Calculated properties

At the DFT-r2SCAN level, LaAu₂Al₂ (P4/nmm, no. 129) shows a plasma frequency of 4.87 eV, a vF,rms of 5.93 ×10⁵ m/s, a product of electrical resistivity ρ and carrier mean free path λ of 13.1 ×10⁻¹⁶ Ω m², a min. plasma freq. of 3.65 eV, a maximum Drude plasma frequency of 5.38 eV and a ρλ along the most favorable axis of 11.0 ×10⁻¹⁶ Ω m².